{"formula": "Cu16GeB16Se15S16", "sg": "P1, No. 1", "xc": "r2SCANh", "magnetic moment [μB per atom]": 0.0}
{"formula": "Si7C7H9", "sg": "C2/m", "xc": "DFT (r2SCAN)", "magnetic moment [μB per atom]": 0.0}
{"formula": "RhInO4", "sg": "P21/c, No. 14", "xc": "DFT (r2SCAN)", "magnetic moment [μB per atom]": 0.0}
{"formula": "Co4Zr3Ge2Si2", "sg": "Immm, No. 71", "xc": "DFT (r2SCAN)", "magnetic moment [μB per atom]": 0.0}
{"formula": "Ti20La3N30", "sg": "P2/m, No. 10", "xc": "DFT (r2SCAN)", "magnetic moment [μB per atom]": 0.0}
{"formula": "Ga3ScO6", "sg": "R-3, No. 148", "xc": "DFT (r2SCAN)", "magnetic moment [μB per atom]": 0.0}
{"formula": "WZnCaO5", "sg": "C2/c, No. 15", "xc": "DFT (r2SCAN)", "magnetic moment [μB per atom]": 0.0}
{"formula": "Ni3GeSb", "sg": "Pnma, No. 62", "xc": "DFT (r2SCAN)", "magnetic moment [μB per atom]": 0.0}